fcc NiH, r2SCAN lattice parameters and atomic positions by DFT (r2SCAN) -> ballistic conductance per area (across the (001) plane) 1.10 ×10¹⁵ S/m², ballistic conductance per area (across the (110) plane) 1.08 ×10¹⁵ S/m², ballistic conductance per area (across the (111) plane) 1.03 ×10¹⁵ S/m²
BaIn in Cmcm, r2SCAN structure, axes c < a < b by DFT (r2SCAN) -> ballistic conductance per area (across the (111) plane) 0.128 ×10¹⁵ S/m²
cubic Hf-Au-Al compound Hf3Au2Al in No. 227, r2SCAN lattice parameters and atomic positions by DFT-PBEsol -> ballistic conductance per area (across the (001) plane) 0.247 ×10¹⁵ S/m², ballistic conductance per area (across the (110) plane) 0.243 ×10¹⁵ S/m², ballistic conductance per area (across the (111) plane) 0.245 ×10¹⁵ S/m²
tetragonal strontium silver silicide (SrAg2Si2) in No. 139 by LAK (remark: not checked against measurements) -> ballistic conductance per area (across the (001) plane) 0.536 ×10¹⁵ S/m², ballistic conductance per area (across the (100) plane) 0.452 ×10¹⁵ S/m², ballistic conductance per area (across the (110) plane) 0.451 ×10¹⁵ S/m², ballistic conductance per area (across the (101) plane) 0.468 ×10¹⁵ S/m², ballistic conductance per area (across the (111) plane) 0.457 ×10¹⁵ S/m², ballistic conductance per area (mean over all planes) 0.485 ×10¹⁵ S/m²
orthorhombic scandium copper germanide (Sc3Cu4Ge4) in No. 71, crystal structure from r²SCAN, cell edges a, b, c in order of increasing length by r²SCAN + SOC -> ballistic conductance per area (across the (111) plane) 0.290 ×10¹⁵ S/m²
tetragonal Mg-Ru-Sn compound MgRuSn4 in No. 140, r2SCAN lattice parameters and atomic positions by DFT (r2SCAN) -> ballistic conductance per area (across the (001) plane) 0.240 ×10¹⁵ S/m², ballistic conductance per area (across the (100) plane) 0.106 ×10¹⁵ S/m², ballistic conductance per area (across the (110) plane) 0.115 ×10¹⁵ S/m², ballistic conductance per area (across the (101) plane) 0.169 ×10¹⁵ S/m², ballistic conductance per area (across the (111) plane) 0.156 ×10¹⁵ S/m²
fluorite-type PtIn2, r2SCAN lattice parameters and atomic positions by DFT-PBEsol -> ballistic conductance per area (across the (001) plane) 0.799 ×10¹⁵ S/m², ballistic conductance per area (across the (110) plane) 0.766 ×10¹⁵ S/m², ballistic conductance per area (across the (111) plane) 0.805 ×10¹⁵ S/m²
cubic Mg-Ag-In compound MgAg2In in No. 225 by DFT (r2SCAN) (remark: not checked against measurements; the lattice has imaginary phonons at 295 K in one or more functionals) -> ballistic conductance per area (across the (001) plane) 0.617 ×10¹⁵ S/m², ballistic conductance per area (across the (110) plane) 0.608 ×10¹⁵ S/m², ballistic conductance per area (across the (111) plane) 0.633 ×10¹⁵ S/m², ballistic conductance per area (mean over all planes) 0.618 ×10¹⁵ S/m²
tetragonal Ba-Sn compound Ba5Sn3 in No. 140, r2SCAN lattice parameters and atomic positions by DFT (r2SCAN) (remark: its Fermi surface is small, so slight doping could change this greatly) -> ballistic conductance per area (across the (001) plane) 0.0212 ×10¹⁵ S/m², ballistic conductance per area (across the (100) plane) 0.0452 ×10¹⁵ S/m², ballistic conductance per area (across the (110) plane) 0.0468 ×10¹⁵ S/m², ballistic conductance per area (across the (101) plane) 0.0426 ×10¹⁵ S/m², ballistic conductance per area (across the (111) plane) 0.0450 ×10¹⁵ S/m²
Li2Rh3B2 in Pbam, r2SCAN structure, axes c < a < b by LAK -> ballistic conductance per area (across the (001) plane) 0.388 ×10¹⁵ S/m², ballistic conductance per area (across the (100) plane) 0.323 ×10¹⁵ S/m², ballistic conductance per area (across the (010) plane) 0.289 ×10¹⁵ S/m², ballistic conductance per area (across the (110) plane) 0.311 ×10¹⁵ S/m², ballistic conductance per area (across the (101) plane) 0.367 ×10¹⁵ S/m², ballistic conductance per area (across the (011) plane) 0.375 ×10¹⁵ S/m²
tetragonal tantalum antimonide (Ta5Sb4) in No. 87, r2SCAN lattice parameters and atomic positions by r²SCAN + SOC -> ballistic conductance per area (across the (001) plane) 0.287 ×10¹⁵ S/m², ballistic conductance per area (across the (100) plane) 0.228 ×10¹⁵ S/m², ballistic conductance per area (across the (110) plane) 0.214 ×10¹⁵ S/m², ballistic conductance per area (across the (101) plane) 0.281 ×10¹⁵ S/m², ballistic conductance per area (across the (111) plane) 0.275 ×10¹⁵ S/m²
B33 ZrNi, r2SCAN-optimized geometry with lattice parameters a < c < b by DFT (r2SCAN) (remark: the lattice has imaginary phonons at 295 K in one or more functionals) -> ballistic conductance per area (across the (111) plane) 0.508 ×10¹⁵ S/m²
tetragonal calcium platinum arsenide (CaPtAs) in No. 109, r2SCAN lattice parameters and atomic positions by r²SCAN + SOC -> ballistic conductance per area (across the (001) plane) 0.169 ×10¹⁵ S/m², ballistic conductance per area (across the (100) plane) 0.320 ×10¹⁵ S/m², ballistic conductance per area (across the (110) plane) 0.365 ×10¹⁵ S/m², ballistic conductance per area (across the (101) plane) 0.320 ×10¹⁵ S/m², ballistic conductance per area (across the (111) plane) 0.365 ×10¹⁵ S/m²
HfMo2 in P63/mmc, r2SCAN structure by DFT-PBEsol -> ballistic conductance per area (across the (0001) plane) 0.423 ×10¹⁵ S/m², ballistic conductance per area (across the (10-10) plane) 0.513 ×10¹⁵ S/m², ballistic conductance per area (across the (11-20) plane) 0.519 ×10¹⁵ S/m², ballistic conductance per area (across the (10-11) plane) 0.521 ×10¹⁵ S/m²
orthorhombic Sc-Ni-Sn compound ScNiSn in No. 62, at the r2SCAN equilibrium geometry, lattice constants ordered b < a < c by LAK -> ballistic conductance per area (across the (111) plane) 0.451 ×10¹⁵ S/m²
hexagonal hafnium osmium germanide (HfOsGe) in No. 189, r2SCAN lattice parameters and atomic positions by LAK -> ballistic conductance per area (across the (0001) plane) 0.752 ×10¹⁵ S/m², ballistic conductance per area (across the (10-10) plane) 0.232 ×10¹⁵ S/m², ballistic conductance per area (across the (11-20) plane) 0.231 ×10¹⁵ S/m², ballistic conductance per area (across the (10-11) plane) 0.655 ×10¹⁵ S/m²